rhombohedral SnCdCl₆ (R3̄) was studied in DFT-PBEsol, where its average volume per atom equals 25 Å³ per atom.
Within r2SCAN+rVV10, rhombohedral GaCuPtLa (R3m) is found to have a ΔHf of -0.7 eV/atom.
Y2IrGa3 (Cm) was studied in DFT-PBEsol, where its bulk modulus equals 100 GPa.
Within SOGGA, orthorhombic CdPd₂Pt (Cmmm) is found to have a calculated E_gap of 0.0 eV.